DFT results

Formula, Space group, System, Method, Remark, Result
Nb2PtSi2, C2/m, "neutral Si vacancy (next to 7 Nb, 1 Pt and 1 Si), 30-atom cell", HSE06, -, density of states within about 0.4 eV of the Fermi energy 0.351 states/eV per atom
BeZnSe2, "P-4m2, tetragonal", "point defect Be_Zn^×, supercell size: 32 atoms", r2SCAN, -, mean outward displacement of first-shell atoms from the defect site -0.154 Å; max. displacement of host atoms 0.154 Å
Ti4Fe3Ir, "P4/mmm, tetragonal", -, PBEsol, -, density of states within about 0.4 eV of the Fermi energy 0.736 states/eV per atom; spin polarisation of the electronic states near the Fermi level 22.44 %; largest single-site spin moment (m_max) 0.423 Bohr magnetons
IrNi2Sb6, "P-31m, trigonal", -, PBEsol, -, density of states within about 0.2 eV of the Fermi energy 0.311 states/eV per atom
VPt2Pd, P4/mmm, "neutral Pd vacancy, 32-atom cell", r2SCAN+rVV10, -, density of states within about 0.4 eV of the Fermi energy 0.852 states/eV per atom; spin polarisation of the electronic states near the Fermi level 59.85 %; net spin magnetisation per cell 10.08 Bohr magnetons; largest single-site spin moment (m_max) 1.811 Bohr magnetons
NbAgIn2, "P4/mmm, tetragonal", "point defect V_In^×, 32-site supercell, all Δμ = 0 relative to the elemental phases", PBEsol, -, formation energy E_f 1.59 eV
PtAgCu6, "P4/mmm, tetragonal", "point defect Pt_Ag^×, 32-site supercell, all Δμ = 0 relative to the elemental phases", MS0, doubtful: it includes the strain energy of another functional's geometry, formation energy E_f -0.91 eV
ordered Sn0.1Ge0.8Si0.1, "R3m, rhombohedral", "point defect C_Ge (site 4 of 8), 1 out of 24", LDA, -, density of states within about 0.4 eV of the Fermi energy 0.096 states/eV per atom